- Ru(CH2C(CH)CH2)(CO)3 on Ru(10-15): rev-vdW-DF2 (remark: this method missed its lab check; some starts fell apart, so it may be short-lived) ΔE_form (ref. Ru(s), CH4(g), H2O(g), H2(g)) 5.48 eV
- N occupying the oxygen site in underdense a-InGaZnO4 (ρ = 4.75 g cm⁻³), O site with Ga–O = 1.86 Å and Zn–O = 1.96, 2.00, 2.07 Å before defect formation, E_F = E_CBM, chemical potentials from ½N2 and ½O2: DD-PBE0 (remark: a learned potential made the glass; not checked against measurements, and a related check on crystals missed; a single hole may be bound too weakly; one site in one model) defect formation energy E^f[X^q] for q = 0 5.18 eV
- AlH(acac)/Mo(110), acac: acetylacetonate: RPBE//rev-vdW-DF2 (remark: the same calculation in rev-vdW-DF2 missed its lab check; some starts fell apart, so it may be short-lived) ΔE_form (ref. Al(s), CH4(g), H2O(g), H2(g)) 4.07 eV
- atomic H adsorbed on Si-terminated tetragonal MoSi2(112) precovered with 1.6 N(CH3)2 per nm², 1.24 nm² cell: optB88-vdW//rev-vdW-DF2 (remark: the same calculation in rev-vdW-DF2 missed its lab check on clean surfaces) energy of formation from H2(g) -0.47 eV, weakening of adsorption relative to the clean surface (positive if weaker) 0.07 eV
- Rh(C2H4)(CO)2 on Rh(111): RPBE//rev-vdW-DF2 (remark: the same calculation in rev-vdW-DF2 missed its lab check) ΔE_form (ref. Rh(s), CH4(g), H2O(g), H2(g)) 4.93 eV
- O-site N dopant in amorphous InGaZnO (In/Ga/Zn = 4/2/3), E_F at CBM, vs. ½N2 and ½O2, original O-site coordination: 1 Ga (1.85 Å) + 2 In (2.09, 2.14 Å): r2SCAN meta-GGA (remark: a learned potential made the glass; not checked against measurements, and a related check on crystals missed; a single hole may be bound too weakly; one site in one model) defect formation energy E^f[X^q] for q = 0 4.57 eV
- Ir(C2H4)(CO)3 on Ir(111): r2SCAN+rVV10//rev-vdW-DF2 (remark: the same calculation in rev-vdW-DF2 missed its lab check; a ligand is bound by another atom than usual; some starts fell apart, so it may be short-lived) ΔE_form (ref. Ir(s), CH4(g), H2O(g), H2(g)) 5.11 eV
- TaF2 adsorbate on Al3Ta(110), Al-terminated: r2SCAN+rVV10//rev-vdW-DF2 (remark: the same calculation in rev-vdW-DF2 missed its lab check) formation energy E_f with respect to solid tantalum and gaseous HF and H2 -2.21 eV
- CH on Cu(111): rev-vdW-DF2 (remark: this method missed its lab check) reaction energy of formation from gaseous CH4 and gaseous H2 2.43 eV
- O-site F dopant in amorphous InGaZnO (In/Ga/Zn = 3/1/2), O site with d(O–Ga) = 1.85 Å, d(O–Zn) = 2.02, 2.05 Å and d(O–In) = 2.11 Å in the defect-free cell, ε_F at CBM, μ = ½E(F2) and ½E(O2): r2SCAN meta-GGA (remark: a learned potential made the glass; not checked against measurements; one site in one model; in a larger cell the conduction band may take its electrons; the ion has left its site, so it's more like an interstitial near a neutral vacancy; includes a lasting rearrangement of the glass) defect formation energy E^f[X^q] for q = -1 0.75 eV